When an isolated system of one neutral potassium atom and one neutral scandium atom (energy: CM frame, scattering: classical, potential: repulsive part, state: lowest found) is calculated with scalar-relativistic PBE0 (remark: not checked against measurements), the momentum-transfer cross section (at 100 eV) is 3.59 Å², the momentum-transfer cross section (at 300 eV) is 2.00 Å², the momentum-transfer cross section (at 1000 eV) is 0.955 Å² and the momentum-transfer cross section (at 3000 eV) is 0.425 Å².
When SrZrO$_{3}$ with the perovskite structure (space group Pnma, zero stress, pseudocubic axes with a ≤ b ≤ c) is calculated with PBEsol on r2SCAN+rVV10 geometries (remark: not checked against measurements), the mean Born effective charge of Sr along a is 2.45 e, the mean Born effective charge of Sr along b is 2.51 e, the mean Born effective charge of Sr along c is 2.51 e, the mean Born effective charge of Zr along a is 5.95 e, the mean Born effective charge of Zr along b is 5.94 e and the mean Born effective charge of Zr along c is 5.94 e.
We ran rev-vdW-DF2 on the band of the rock of CH3 bonded to Si (mixed with the motion of the slab's own bonds; antisymmetric Si-C stretch of CH3 bonded to Si; the 3rd highest in wavenumber of 3 such; one mode per cell) at the reacting site after the step O-H* + O-SiMe2(NMe2)* → (O)2SiMe2* + HNMe2 (earlier: SiMe2(NMe2)2 binds at O-H and loses NMe2 as HNMe2) on amorphous SiO2 with 4.1 OH per nm² (1.5 nm² cell) (remark: such values missed their lab check in r2SCAN+rVV10; one small patch, and a learned potential made the glass; the product may have lower forms; less sure, as it couples to atoms that were held) and found that its harmonic wavenumber is 676 cm-1.
When a Si atom (bonded to 2 O at 1.62 to 1.65 Å and 2 Si at 2.39 to 2.40 Å; 0.3 Å into the Si0.75Ge0.25 from the Si0.75Ge0.25/SiO2 interface at the channel's lower face) in a stack of HfO$_{2}$/SiO$_{2}$ on (001) Si$_{0.75}$Ge$_{0.25}$ coherently strained to silicon is calculated with DFT-HSE06 (remark: one small model of the interface; the alloy is an ordered stand-in), the intrinsic-atomic-orbital (IAO) charge of Si (ground state) is 1.08 e.
We ran DFT-HSE06 on interstitial H next to interstitial N in diamond cubic Si [Fd-3m] (in its lowest form at each charge) and found that its lowest principal value of the elastic dipole (positive if it expands the crystal) (charge 0) is 2.8 eV, its middle principal value of the elastic dipole (positive if it expands the crystal) (charge 0) is 3.1 eV and its highest principal value of the elastic dipole (positive if it expands the crystal) (charge 0) is 19.6 eV.
We ran ωB97M-V/SMD//B3LYP-D4 on the intermediate in the aqueous cleavage of the Si-Cl bond of Si(SiH3)3-Cl (a cluster model of silicon after a halogen's etch) by water (helped by NH3) (3 further explicit waters, etchant at 1 mol/L, associative path; at this point: adduct) and found that its Si-Cl Wiberg bond order (bond to the leaving group) is 0.31, its intrinsic atomic orbital charge on the central Si is 0.35 e, its intrinsic atomic orbital charge on the leaving Cl is -0.67 e and its Si-O Wiberg bond order (new bond) is 0.45.
When Cu2Cd Laves phase [P63/mmc] (r2SCAN structure) is calculated with LAK + Boltzmann transport with a constant mean free path (remark: not checked against measurements), the transverse orbital magnetoresistance Δρ/ρ (averaged over three axes, with field times mean free path at 100 T nm) is 4.3 %, the transverse orbital magnetoresistance Δρ/ρ (averaged over three axes, with field times mean free path at 1000 T nm) is 72 %, the longitudinal orbital magnetoresistance Δρ/ρ (averaged over three axes, with field times mean free path at 100 T nm) is 2.3 % and the longitudinal orbital magnetoresistance Δρ/ρ (averaged over three axes, with field times mean free path at 1000 T nm) is 33 %.
When an O atom (bonded to 3 In and 1 Ga; to 3 In without the defect; 2.63 Å from the defect) at interstitial H (charge -1; as a hydroxyl; nearest metals Ga at 2.4 Å, Zn at 2.5 Å, Ga at 2.8 Å, Ga at 2.9 Å and In at 3.0 Å) in amorphous In-Ga-Zn oxide (In:Ga:Zn = 4:2:3) is calculated with DFT-r2SCAN (remark: such values missed their lab check; a learned potential made the glass; it may ionize in a larger cell; metals trap two of the electrons, and in HSE06 such forms are almost never as stable as charge +1; includes a lasting rearrangement of the glass), the quadrupole coupling C_Q of ¹⁷O is 3.55 MHz and the field-gradient asymmetry η is 0.04.
When the reaction CH3CH2CH2* → CH3CHCH2* + H* on Al/Sc-terminated Al3Sc(111) is calculated with rev-vdW-DF2, the C-H distance in the transition state (breaking bond) is 1.52 Å, the magnitude of the transition state's imaginary frequency (rigid slab) is 797 cm-1, the net Bader charge on the adsorbate in the transition state is -0.69 e and the zero-point correction to the forward barrier is -0.16 eV.
We ran ωB97X-D3(BJ) on gaseous RuH(OSi(NH2)3)(C2H5)Cp(CO) (remark: a species has a lower, rearranged form) and found that its dipole moment is 3.87 D.
When the surface reaction Al(CH$_{3}$)$_{3}$_ads → Al(CH$_{3}$)$_{2}$_ads + CH$_{3}$_ads at the Al/Rh-terminated (110) surface of RhAl is calculated with harmonic transition-state theory on r2SCAN+rVV10//rev-vdW-DF2 (remark: the same calculation in rev-vdW-DF2 missed its lab check on barriers), the log10 of the forward rate constant in s⁻¹ (200 °C) is 13.0, the log10 of the forward rate constant in s⁻¹ (300 °C) is 13.1, the log10 of the forward rate constant in s⁻¹ (400 °C) is 13.1, the log10 of the backward rate constant in s⁻¹ (300 °C, per site at unit coverages) is 10.5 and the log10 of the reaction probability per collision from the gas (300 °C) is 0.0.
When a Zn atom (bonded to 4 O at 1.93 to 2.09 Å) (the lower in coupling of 2 such) in amorphous In-Ga-Zn oxide (In:Ga:Zn = 1:1:2) (defect-free, quenched sample 6) is calculated with HSE06 on r2SCAN geometries (remark: such values missed their lab check; a learned potential made the glass), the quadrupole coupling C_Q of ⁶⁷Zn is 18.5 MHz.